Calculated properties

Task: estimate the HISS result for oxygen vacancy near the interface of (0001)-oriented GaN with Al₂O₃ (0.8 Å into the amorphous Al2O3 from interface 1, the Ga face, (0001), of GaN against Al2O3, total charge 0, reaction: the O vacancy + H2 → 2 H on its cations) (remark: one path at one site in one model; not checked against measurements).
Answer: relative energy of the initial state (zero: separated neutral site and H₂ gas molecule) 0.77 eV, energy at the top of the minimum-energy path relative to the unreacted neutral site and isolated H₂ 2.11 eV and relative energy of the final state (zero: separated neutral site and H₂ gas molecule) -0.26 eV